DFT-HSE06 run on LiNa2AgO2 (space group I4/mmm, no. 139) (remark: doubtful: it includes the strain energy of another functional's geometry) finished: formation energy per atom = -1.10 eV/atom
DFT-HSE06 run on Hf3TaAu8 (space group Immm, no. 71) (remark: doubtful: it includes the strain energy of another functional's geometry) finished: formation energy per atom = -0.36 eV/atom
DFT-r2SCAN run on ordered Sn0.1Ge0.3Si0.6 (space group Imm2, no. 44) finished: cell length a = 3.964 Å, unit cell dimension b = 3.965 Å, cell parameter along the c axis = 28.12 Å, density ρ = 3.795 g cm⁻³, mean distance to the closest neighbouring atom = 2.409 Å
r2SCAN+D3(BJ) run on C36H32O4 (space group P-1, no. 2), pressurized to 2 GPa finished: computed smallest valence-to-conduction band gap at the same k-point = 3.526 eV
DFT-HSE06 run on ScNi3Ga2 (space group P63/mmc, no. 194) finished: cell volume per atom = 13.5 Å³ per atom
DFT-HSE06 run on CaMg5AlGa (space group C2/c, no. 15) finished: electronic DOS in a window of about ±0.4 eV centered on the Fermi energy = 0.314 states/eV per atom
DFT-PBEsol run on CrCoPt6 (space group P4mm), +1% biaxial strain in the (001) plane finished: electronic DOS in a window of about ±0.4 eV centered on the Fermi energy = 1.315 states/eV per atom, highest spin magnetic moment among all atomic sites = 2.638 μB, strain energy = 3.156 meV/atom, average of the two in-plane principal stresses (tension taken as positive) = 3.354 GPa
PET-OMat-S (machine-learned potential) run on V3CP (space group Cmcm), -0.5% biaxial strain in the (001) plane finished: strain energy = 0.700 meV/atom, average of the two in-plane principal stresses (tension taken as positive) = -1.960 GPa